Simulation summary

1. Al5InSbAs5 [P3m1], at p = 2 GPa: r²SCAN median photon energy hν for optical transitions 4.613 eV
2. CaSrTe4 [P4/nbm]: r²SCAN median photon energy hν for optical transitions 3.734 eV